{"formula": "ScAgS2", "sg": "P3m1", "xc": "r²SCANh", "calculated band gap [eV]": 2.6}
{"formula": "Cd2HgS3 (010) surface", "sg": "Cmc2_1", "case": "t_film = 3.6 Å", "xc": "DFT-HSE06", "calculated band gap [eV]": 2.6}
{"formula": "Mn4RhCo3 (100) surface", "sg": "I4/mmm", "case": "t_film = 8.1 Å", "xc": "AM05", "calculated band gap [eV]": 0.0}
{"formula": "HfTiV2Se8", "sg": "C2/m", "case": "sheet, 1 layer", "xc": "HSE06+D3(BJ)", "calculated band gap [eV]": 0.0}
{"formula": "In3GaP3Sb (010) surface", "sg": "Amm2", "case": "t_film = 20.9 Å", "xc": "DFT-HSE06", "calculated band gap [eV]": 0.7}
{"formula": "AgBC4N4", "sg": "P-43m", "xc": "MVS", "calculated band gap [eV]": 4.7}
{"formula": "SrScP", "case": "thin (100)-oriented layer, ca. 10 Å thick, in the ordered crystal's own setting, outermost Sc sites occupied by Sn", "xc": "HSE12s+SOC", "calculated band gap [eV]": 0.0}
{"formula": "ScHfNi (001) surface", "sg": "Pnma", "case": "t_film = 15.3 Å", "xc": "DFT-HSE06", "calculated band gap [eV]": 0.0}
{"formula": "LaYAu4 (110) surface", "sg": "P4/mmm", "case": "t_film = 10.6 Å", "xc": "r²SCAN+rVV10", "calculated band gap [eV]": 0.0}
{"formula": "Ti2W2C3", "sg": "C2/m", "xc": "HISS", "calculated band gap [eV]": 0.0}
{"formula": "Mg2Cd2ZnS5", "sg": "Cm", "xc": "DFT-HSE06", "calculated band gap [eV]": 3.1}
{"formula": "ordered In0.2Al0.8P (100) surface", "sg": "I-4", "case": "t_film = 13.1 Å", "xc": "HISS", "calculated band gap [eV]": 1.5}
{"formula": "Bi6Se2S4Te3", "sg": "Cm", "xc": "rev-vdW-DF2", "calculated band gap [eV]": 0.9}
{"formula": "CoCuAl2 (110) surface", "sg": "Fm-3m", "case": "t_film = 10.2 Å", "xc": "DFT (LDA)", "calculated band gap [eV]": 0.0}
{"formula": "MgHf2Ir3 (101) surface", "sg": "P4/mmm", "case": "t_film = 12.0 Å", "xc": "DFT-HSE06", "calculated band gap [eV]": 0.0}
{"formula": "WNi4 (101) surface", "sg": "I4/m", "case": "t_film = 11.9 Å", "xc": "HISS", "calculated band gap [eV]": 0.0}
{"formula": "In2Se", "sg": "P-3m1", "case": "(11-20) surface, 8.1 Å film", "xc": "DFT-HSE06", "remark": "doubtful", "calculated band gap [eV]": 0.4}
{"formula": "YbPd3", "sg": "Pm-3m", "xc": "DFT-PBEsol", "calculated band gap [eV]": 0.0}
{"formula": "Hf2ZrIrAu2Al3", "sg": "Amm2", "case": "(010) surface, 17.5 Å film", "xc": "WC", "calculated band gap [eV]": 0.0}
{"formula": "Sr2Sb2O7", "sg": "Cmc2_1", "lab value": "Sr2Sb2O7 (weberite, Imma): band gap 4.0 eV", "xc": "DFT-HSE06", "calculated band gap [eV]": 0.7}
{"formula": "Co2PtNi2 (001) surface", "sg": "C2/m", "case": "t_film = 12.1 Å", "xc": "HSEsol", "calculated band gap [eV]": 0.0}
{"formula": "IrZn2Ge (0001) surface", "sg": "P6_3/mmc", "case": "t_film = 16.4 Å", "xc": "HISS", "calculated band gap [eV]": 0.0}
{"formula": "MoPtPdNi (110) surface", "sg": "P4mm", "case": "t_film = 7.7 Å", "xc": "DFT-PBEsol", "calculated band gap [eV]": 0.0}
{"formula": "Li2Ba2ThS5", "sg": "C2/m", "case": "(010) surface, 8.4 Å film", "xc": "DFT-HSE06", "calculated band gap [eV]": 3.1}
{"formula": "Cs2TcBr4I2 (101) surface", "sg": "I4/mmm", "case": "t_film = 12.4 Å", "xc": "DFT-r2SCAN", "calculated band gap [eV]": 0.0}
{"formula": "NaAgIn2Te4 (100) surface", "sg": "I-42m", "case": "t_film = 9.6 Å", "xc": "DFT-HSE06", "calculated band gap [eV]": 1.3}
{"formula": "Sr2IrAuIn4 (010) surface", "sg": "Amm2", "case": "t_film = 9.0 Å", "xc": "DFT-HSE06", "calculated band gap [eV]": 0.0}
{"formula": "InGeI3 (110) surface", "sg": "Cmcm", "case": "t_film = 16.5 Å", "xc": "DFT-HSE06", "remark": "doubtful: the cells may differ in a second way, such as a distortion that only some of them made, so their differences needn't come from the stated change", "calculated band gap [eV]": 2.5}
{"formula": "CsKPdH4 (100) surface", "sg": "I-4m2", "case": "t_film = 6.1 Å", "xc": "DFT-r2SCAN", "calculated band gap [eV]": 3.3}
{"formula": "Rb2CdSbH (010) surface", "sg": "P2_1/m", "case": "t_film = 4.7 Å", "xc": "DFT-PBEsol", "calculated band gap [eV]": 1.1}
{"formula": "HfSbTe", "sg": "Immm", "case": "(100) surface, 9.6 Å film", "xc": "DFT-HSE06", "calculated band gap [eV]": 0.0}
{"formula": "Sr4Mg3Al (110) surface", "sg": "P4/mmm", "case": "t_film = 11.4 Å", "xc": "DFT-r2SCAN", "calculated band gap [eV]": 0.0}